According to ωB97M-V/SMD//B3LYP-D4, the aqueous etching reaction in which HF acts with HCl to split the Si–N bond of Si(NHSiH3)2(NH2)-NHSiH3 (a model cluster for Si3N4) (associative route in 1 M pre-associated etchant with 3 extra explicit solvent waters) (remark: this method missed its lab check) has a ΔEel of the Si–N bond-breaking transition state TS3 vs. separated reactants of -128.7 kJ mol⁻¹ and an E_elec(PC) rel. to isolated reactants of -201.2 kJ mol⁻¹.
At the ωB97M-V/SMD//B3LYP-D4 level, the aqueous cleavage of the Al-N bond of Al(OH)F(H2O)-NHAl(OH)2(H2O) (a cluster model of AlN) by HF2⁻ (3 further explicit waters, etchant at 1 mol/L, a path on which the metal first binds the new group) (remark: this method missed its lab check; no saddle was found, so a constrained structure stands in for it; includes the metal's uptake of water; the metal may hold too few waters; forms with a further bridge, which can be much lower, were left out) shows a ΔEel of the Al–N bond-breaking transition state TS3 vs. separated reactants of -102.4 kJ mol⁻¹.
At the ωB97M-V/SMD//B3LYP-D4 level, the aqueous cleavage of the Si-N bond of Si(NH2)(OH)2-NH2 (a cluster model of silicon nitride) by water (helped by H3PO4) (3 further explicit waters, etchant at 1 mol/L, associative path) (remark: this method missed its lab check) shows a ΔEel of the Si–N bond-breaking transition state TS3 vs. separated reactants of -106.9 kJ mol⁻¹.
At the ωB97M-V/SMD//B3LYP-D4 level, acidic Si–O hydrolysis (cluster: Si(OSiH3)(OH)2-OSiH3, model for: SiO2, etchant: aq. H3O⁺) (associative attack at 1 molar etchant, with 4 more water molecules included explicitly) (remark: this method missed its lab check; probably too high, as the hydronium must stay beside the bond) shows a relative electronic energy of TS3 (Si-O bond breaking with 2 H transfers) vs. separated reactants of 13.0 kJ mol⁻¹ and an E_elec(PC) rel. to isolated reactants of -25.6 kJ mol⁻¹.